Calculated properties

1. nickel diarsenide, (111) slab, roughly 10 angstroms thick: DFT (r2SCAN) density of electronic states g(E) within roughly 0.2 eV on either side of the Fermi level 0.420 states/eV per atom
2. ScZr₂C₃(001) surface (I4/mmm, no. 139), 20.8 Å slab: rev-vdW-DF2 density of electronic states g(E) within roughly 0.2 eV on either side of the Fermi level 0.399 states/eV per atom
3. Ru2GeSi (Pmn21), (100) surface, 8.9 Å film: DFT (PBE) density of electronic states g(E) within roughly 0.2 eV on either side of the Fermi level 0.818 states/eV per atom
4. B20 nickel monosilicide (P2₁3, no. 198): DFT (r2SCAN) density of electronic states g(E) within roughly 0.2 eV on either side of the Fermi level 0.312 states/eV per atom
5. FeB-type hafnium monosilicide: rVV10 density of electronic states g(E) within roughly 0.2 eV on either side of the Fermi level 0.221 states/eV per atom
6. HfTiN2 (P4/mmm), (110) surface, 6.5 Å film: DFT (LDA) density of electronic states g(E) within roughly 0.2 eV on either side of the Fermi level 0.443 states/eV per atom
7. fluorite-type CoSi2 (Fm-3m), (111) surface, 9.3 Å film: DFT (PBE) density of electronic states g(E) within roughly 0.2 eV on either side of the Fermi level 0.691 states/eV per atom
8. PtPd₂Hg (C2/m, no. 12): vdW-DF-C09 density of electronic states g(E) within roughly 0.2 eV on either side of the Fermi level 0.934 states/eV per atom, avg. Fermi velocity vF 3.098 10⁵ m/s